DFT results

compound, symmetry, system, functional, result, lab value
Ba2LaBiO6, "C2/m, monoclinic", -4.5% strain applied along the [010] axis, r2SCAN meta-GGA, volume 17 Å³/atom, -
Ca4O3, "P-43m, cubic", -, r2SCAN meta-GGA, calculated density 2.302 g/cm^3; mean nearest-neighbour distance 2.273 Å; cell parameter a 5.316 Å; Ca-site bond length averaged over the 3 nearest neighbours 2.273 Å, -
rocksalt magnesium selenide, "Fm-3m, cubic", -1.2% strain applied along the [001] axis, HSE06 hybrid DFT, theoretical electronic band gap 2.6 eV, "unstrained MgSe (zinc blende, F-43m): band gap 4.05 eV (300 K)"
CaLuZn4, "F-43m, cubic", -, r2SCAN meta-GGA, calculated density 7.122 g/cm^3; mean nearest-neighbour distance 2.844 Å; cell parameter a 7.631 Å; Lu-site bond length averaged over the 16 nearest neighbours 3.198 Å, -